crystal & symmetry & system & experiment & theory & remark & result \\
\hline
ordered In0.5Al0.5As0.5Sb0.5 & Pmm2 & - & - & GGA-PBE & - & lattice constant a 4.345 angstrom; length of lattice vector b 4.387 angstrom; cell parameter along the c axis 6.184 angstrom; crystal density 4.768 g/cm^3; ⟨dNN⟩ 2.613 angstrom; minimum first-shell coordination distance d_min of Al 2.545 angstrom \\
Al2NP & R3m & - & - & r²SCAN & - & lowest zone-center optical phonon frequency (negative if imaginary) 160.0 cm^-1 \\
LaGa2 & P6/mmm & -1.5% biaxial strain in the (0001) plane & - & GGA-PBEsol & without LO-TO splitting & highest phonon wavenumber at q = 0 (without LO–TO splitting) 264 cm^-1 \\
Nb5MoC3As3 & P3m1 & - & - & GGA-PBEsol & doubtful: it includes the strain energy of another functional's geometry & enthalpy of formation -0.46 eV/atom \\
Li3Al2Bi2 & C2/m & - & - & PET-MAD-S 1.6 (machine-learned potential) & - & GH 15.81 GPa; VRH-averaged elastic modulus E 39.65 GPa \\
BaCuGaP2 & I-4m2 & - & - & TPSS & - & volume 20.5 Å3/atom \\
CoFe & Cmmm & +1% uniaxial strain along [001] & unstrained CoFe (ordered CsCl type, Pm-3m): ordered moment 3.05 μB (for Fe, approximate) & GGA-PBE & - & near-Fermi-level density of states (DOS, window half-width ≈ 0.2 eV) 0.862 states/eV per atom; average electron speed at the Fermi level 3.597 10⁵ m/s; spin polarisation in the vicinity of the Fermi level -61.06 %; maximum atom-resolved spin moment 2.530 Bohr magnetons \\
CuZnTi2O6 & R3 & - & - & MACE-MPA-0 (machine-learned potential) & without LO-TO splitting & highest phonon wavenumber at q = 0 (without LO–TO splitting) 760 cm^-1 \\